First-principles data

Within PBEsol, BaPtS6 (P-1) is found to have a lowest ω_opt(Γ) (< 0 if imaginary) of 36.80 cm-1. monoclinic In3YSb2Se6 (Cm) was studied in MACE-MPA-0 (machine-learned potential), where its E_form equals -0.62 eV/atom. Within r2SCAN+D3(BJ), triclinic WSeCl4 (P-1) (remark: doubtful) is found to have a CBM effective mass of 3.01 m0. Within AM05, triclinic LiS (P-1) is found to have a calculated Eg (direct) of 1.902 eV. Within rev-vdW-DF2, rhombohedral SrCaRh3Zn (R3m) is found to have an electronic density of states near the Fermi level (within about 0.4 eV) of 0.888 states/eV per atom. Within PBEsol, monoclinic Ga2AlPTe3 (Cm) is found to have a compression modulus of 45 GPa. tetragonal ordered Mg0.2Hg0.8S0.2Te0.8 (I-4m2) was studied in PBEsol, where its single-crystal elastic constant C44 equals 17.11 GPa, its Poisson's ratio νH in the Hill approximation equals 0.364, its speed of sound (longitudinal, polycrystalline) equals 2.927 km/s, its transverse elastic wave velocity in the polycrystal equals 1.352 km/s and its Debye temperature from elastic wave velocities equals 142.4 K. cubic Hf2Ru6B (Fm-3m) (on the lattice of Nb2Ru6B) was studied in HSE06, where its electronic density of states near the Fermi level (within about 0.2 eV) equals 0.752 states/eV per atom.